Simulation summary

r²SCAN predicts that a (1 0 0) slab of CaMg$_{8}$Pd$_{4}$ in I4/mmm, tetragonal (remark: on the Mg side of (100), next to Pd) has a dissociative adsorption barrier of gas-phase H$_{2}$ (r2SCAN) of 0.186 eV, a dissociative chemisorption energy of H$_{2}$ with fragments on neighbouring sites at the r²SCAN level of -0.62 eV and an energy of the H$_{2}$ dissociation transition state with the r2SCAN functional of 0.19 eV.
r²SCAN predicts that a (0 1 0) slab of Mg$_{2}$CdTeSe$_{2}$ in Cmc2$_{1}$, orthorhombic (remark: on (010), next to Cd and Te) has a dissociative adsorption barrier of gas-phase H$_{2}$ (r2SCAN) of 1.304 eV, a kinetic barrier to dissociation of surface-bound H$_{2}$ with the r2SCAN meta-GGA of 1.41 eV, an energy of the H$_{2}$ dissociation transition state with the r2SCAN functional of 1.30 eV and a dissociative chemisorption energy of H$_{2}$ with fragments on neighbouring sites at the r²SCAN level of 1.05 eV.
r²SCAN predicts that a (2 1 1) slab of YMg$_{4}$Ga$_{2}$ in P4$_{2}$/mnm, tetragonal (remark: on (211), next to Ga and Y) has a dissociative adsorption barrier of gas-phase H$_{2}$ (r2SCAN) of 0.082 eV, a kinetic barrier to dissociation of surface-bound H$_{2}$ with the r2SCAN meta-GGA of 0.29 eV and an energy of the H$_{2}$ dissociation transition state with the r2SCAN functional of 0.08 eV.
r²SCAN predicts that the (100) surface of SrCa2Ti2O7 in Cmc21 (remark: on (100), nearest to Ca and O) has a dissociative adsorption barrier of gas-phase H$_{2}$ (r2SCAN) of 0.102 eV, a kinetic barrier to dissociation of surface-bound H$_{2}$ with the r2SCAN meta-GGA of 0.21 eV and an energy of the H$_{2}$ dissociation transition state with the r2SCAN functional of 0.10 eV.
r²SCAN predicts that the (31-2) surface of Hf4ZrN4 in C2/m (remark: on (31−2), with the saddle 0.14 eV below the gas) has a dissociative adsorption barrier of gas-phase H$_{2}$ (r2SCAN) of 0 eV.
r²SCAN gives the (100) surface of FeCoSi2 in P21 (remark: on (100), with the saddle 0.54 eV below the gas) a dissociative adsorption barrier of gas-phase H$_{2}$ (r2SCAN) of 0 eV.
r²SCAN predicts that a (1 3 0) slab of TlY$_{6}$S$_{4}$ in Cmcm, orthorhombic (remark: on (130), with the saddle 0.15 eV below the gas) has a dissociative adsorption barrier of gas-phase H$_{2}$ (r2SCAN) of 0 eV.
the study of a molecule's splitting in DFT (r2SCAN, on a path from the gas that only a learned potential relaxed) predicts that the (010) surface of GdAlO3 perovskite in Pnma (remark: on (010)) has a dissociative adsorption barrier of gas-phase H$_{2}$ (r2SCAN) of 0 eV.
r²SCAN predicts that a (1 3 0) slab of Zr$_{3}$ZnN in Cmcm, orthorhombic (remark: on (130), with the saddle 0.30 eV below the gas) has a dissociative adsorption barrier of gas-phase H$_{2}$ (r2SCAN) of 0 eV.
r²SCAN gives a (0001) slab of β1-Mg$_{3}$In (remark: on (0001), next to In and Mg) a dissociative adsorption barrier of gas-phase H$_{2}$ (r2SCAN) of 0.961 eV, a dissociative chemisorption energy of H$_{2}$ with fragments on neighbouring sites at the r²SCAN level of 0.14 eV and an energy of the H$_{2}$ dissociation transition state with the r2SCAN functional of 0.96 eV.
r²SCAN gives the (100) surface of CdZn2Se3 in Imm2 (remark: on (100), next to Se and Zn) a dissociative adsorption barrier of gas-phase H$_{2}$ (r2SCAN) of 1.294 eV, a kinetic barrier to dissociation of surface-bound H$_{2}$ with the r2SCAN meta-GGA of 1.35 eV, an energy of the H$_{2}$ dissociation transition state with the r2SCAN functional of 1.29 eV and a dissociative chemisorption energy of H$_{2}$ with fragments on neighbouring sites at the r²SCAN level of 1.17 eV.
r²SCAN predicts that a (0 1 0) slab of Y$_{2}$Ir$_{3}$Ge$_{5}$ in Ibam, orthorhombic (remark: on (010), next to Ge) has a dissociative adsorption barrier of gas-phase H$_{2}$ (r2SCAN) of 0.16 eV, a kinetic barrier to dissociation of surface-bound H$_{2}$ with the r2SCAN meta-GGA of 0.40 eV, an energy of the H$_{2}$ dissociation transition state with the r2SCAN functional of 0.16 eV and a dissociative chemisorption energy of H$_{2}$ with fragments on neighbouring sites at the r²SCAN level of -0.68 eV.
r²SCAN gives a (0 1 0) slab of CuBeGaSe$_{3}$ in Cm, monoclinic (remark: on (010), nearest to Ga and Se) a dissociative adsorption barrier of gas-phase H$_{2}$ (r2SCAN) of 0.692 eV, a dissociative chemisorption energy of H$_{2}$ with fragments on neighbouring sites at the r²SCAN level of 0.22 eV and an energy of the H$_{2}$ dissociation transition state with the r2SCAN functional of 0.69 eV.
the study of a molecule's splitting in DFT (r2SCAN, on a path from the gas that only a learned potential relaxed) predicts that a (02$\bar{2}$1) slab of Y$_{3}$Cu$_{2}$Al$_{7}$ in R$\bar{3}$m, rhombohedral (remark: on (02−21)) has a dissociative adsorption barrier of gas-phase H$_{2}$ (r2SCAN) of 0 eV.
r²SCAN predicts that a (1 1 0) slab of LiMg$_{2}$Ga in Fm$\bar{3}$m, cubic (remark: on (110), next to Ga, Li and Mg) has a dissociative adsorption barrier of gas-phase H$_{2}$ (r2SCAN) of 0.748 eV, a dissociative chemisorption energy of H$_{2}$ with fragments on neighbouring sites at the r²SCAN level of -0.32 eV and an energy of the H$_{2}$ dissociation transition state with the r2SCAN functional of 0.75 eV.
r²SCAN gives a (0001) slab of Ac$_{2}$Ni$_{2}$Cl in R$\bar{3}$m, rhombohedral (remark: on the Ac side of (0001), next to Ac) a dissociative adsorption barrier of gas-phase H$_{2}$ (r2SCAN) of 0.018 eV, a dissociative chemisorption energy of H$_{2}$ with fragments on neighbouring sites at the r²SCAN level of -1.17 eV and an energy of the H$_{2}$ dissociation transition state with the r2SCAN functional of 0.02 eV.
the study of a molecule's splitting in DFT (r2SCAN, on a path from the gas that only a learned potential relaxed) predicts that a (1 0 0) slab of Fe$_{7}$Ga in I4/mmm, tetragonal (remark: on (100)) has a dissociative adsorption barrier of gas-phase H$_{2}$ (r2SCAN) of 0 eV.
r²SCAN gives the (100) surface of Y3GaN in Pm-3m (remark: on the Y2N side of (100), with the saddle 0.07 eV below the gas) a dissociative adsorption barrier of gas-phase H$_{2}$ (r2SCAN) of 0 eV.
r²SCAN predicts that a (0001) slab of Ba$_{5}$Ga$_{5}$Sb in P$\bar{6}$m2, hexagonal (remark: on the Ba side of (0001), next to Ba and Ga) has a dissociative adsorption barrier of gas-phase H$_{2}$ (r2SCAN) of 0.227 eV, a dissociative chemisorption energy of H$_{2}$ with fragments on neighbouring sites at the r²SCAN level of -0.36 eV and an energy of the H$_{2}$ dissociation transition state with the r2SCAN functional of 0.23 eV.
r²SCAN predicts that the (010) surface of ZnBeGe2N4 in Pc (remark: on (010), nearest to Ge and N) has a dissociative adsorption barrier of gas-phase H$_{2}$ (r2SCAN) of 0.068 eV, a kinetic barrier to dissociation of surface-bound H$_{2}$ with the r2SCAN meta-GGA of 0.15 eV and an energy of the H$_{2}$ dissociation transition state with the r2SCAN functional of 0.07 eV.
the study of a molecule's splitting in DFT (r2SCAN, on a path from the gas that only a learned potential relaxed) gives a (1 0 0) slab of Sc$_{2}$ZrO in Cmmm, orthorhombic (remark: on (100)) a dissociative adsorption barrier of gas-phase H$_{2}$ (r2SCAN) of 0 eV.
r²SCAN gives a (0 0 1) slab of Sr$_{4}$Ta$_{3}$O$_{10}$ in I4/mmm, tetragonal (remark: on (001), next to O and Sr) a dissociative adsorption barrier of gas-phase H$_{2}$ (r2SCAN) of 0.275 eV, a dissociative chemisorption energy of H$_{2}$ with fragments on neighbouring sites at the r²SCAN level of 0.23 eV and an energy of the H$_{2}$ dissociation transition state with the r2SCAN functional of 0.28 eV.
r²SCAN predicts that the (0001) surface of CaMg2Sb2 in P-3m1 (remark: on (0001), next to Mg and Sb) has a dissociative adsorption barrier of gas-phase H$_{2}$ (r2SCAN) of 1.827 eV, an energy of the H$_{2}$ dissociation transition state with the r2SCAN functional of 1.83 eV and a dissociative chemisorption energy of H$_{2}$ with fragments on neighbouring sites at the r²SCAN level of 1.19 eV.
r²SCAN gives a (10$\bar{1}$0) slab of MnN in P6$_{3}$/mmc, hexagonal (remark: on (10−10), next to Mn and N) a dissociative adsorption barrier of gas-phase H$_{2}$ (r2SCAN) of 0.656 eV, a dissociative chemisorption energy of H$_{2}$ with fragments on neighbouring sites at the r²SCAN level of 0.02 eV and an energy of the H$_{2}$ dissociation transition state with the r2SCAN functional of 0.66 eV.
r²SCAN predicts that a (1 1 2) slab of Cu$_{3}$SbTe$_{4}$ in I$\bar{4}$2m, tetragonal (remark: on the Te side of (112), next to Te) has a dissociative adsorption barrier of gas-phase H$_{2}$ (r2SCAN) of 0.968 eV, a dissociative chemisorption energy of H$_{2}$ with fragments on neighbouring sites at the r²SCAN level of 0.34 eV and an energy of the H$_{2}$ dissociation transition state with the r2SCAN functional of 0.97 eV.
r²SCAN gives a (2 1 0) slab of SrGaAs in Pnma, orthorhombic (remark: on (210), next to As, Ga and Sr) a dissociative adsorption barrier of gas-phase H$_{2}$ (r2SCAN) of 0.49 eV, a kinetic barrier to dissociation of surface-bound H$_{2}$ with the r2SCAN meta-GGA of 0.58 eV and an energy of the H$_{2}$ dissociation transition state with the r2SCAN functional of 0.49 eV.
r²SCAN gives a (1 0 2) slab of chalcopyrite CdSiAs$_{2}$ (remark: on (102), nearest to As and Si) a dissociative adsorption barrier of gas-phase H$_{2}$ (r2SCAN) of 0.399 eV and an energy of the H$_{2}$ dissociation transition state with the r2SCAN functional of 0.40 eV.
r²SCAN predicts that the (100) CuZnAuSiSe2S2 surface in P21 (remark: on (100), next to Au) has a dissociative adsorption barrier of gas-phase H$_{2}$ (r2SCAN) of 0.538 eV, a dissociative chemisorption energy of H$_{2}$ with fragments on neighbouring sites at the r²SCAN level of 0.23 eV and an energy of the H$_{2}$ dissociation transition state with the r2SCAN functional of 0.54 eV.
the study of a molecule's splitting in DFT (r2SCAN, on a path from the gas that only a learned potential relaxed) gives the (110) surface of CsCl-type LaIn in Pm-3m (remark: on (110)) a dissociative adsorption barrier of gas-phase H$_{2}$ (r2SCAN) of 0 eV.
r²SCAN gives the (021) surface of SrMg9Al3 in C2/m (remark: on the SrMg4 side of (021), next to Mg and Sr) a dissociative adsorption barrier of gas-phase H$_{2}$ (r2SCAN) of 0.421 eV, a kinetic barrier to dissociation of surface-bound H$_{2}$ with the r2SCAN meta-GGA of 0.51 eV, an energy of the H$_{2}$ dissociation transition state with the r2SCAN functional of 0.42 eV and a dissociative chemisorption energy of H$_{2}$ with fragments on neighbouring sites at the r²SCAN level of -0.88 eV.
r²SCAN gives a (0 1 0) slab of Ag$_{2}$HgGeTeS$_{3}$ in Cm, monoclinic (remark: on (010), next to Hg and S) a dissociative adsorption barrier of gas-phase H$_{2}$ (r2SCAN) of 0.824 eV and an energy of the H$_{2}$ dissociation transition state with the r2SCAN functional of 0.82 eV.
the study of a molecule's splitting in DFT (r2SCAN, on a path from the gas that only a learned potential relaxed) predicts that a (1 1 0) slab of Sc$_{4}$ZrO in C2/c, monoclinic (remark: on (110)) has a dissociative adsorption barrier of gas-phase H$_{2}$ (r2SCAN) of 0 eV.